{"formula": "Cl8HfZr", "sg": "P2, No. 3", "case": "external pressure of 2 GPa", "xc": "MACE-MPA-0+D3(BJ) (machine-learned potential)", "cell volume per atom [A^3/atom]": 25.4}
{"formula": "HfZr7N8", "sg": "C2/m", "case": "-0.75% biaxial strain in the (001) plane", "xc": "DFT (PBEsol)", "cell volume per atom [A^3/atom]": 11.7}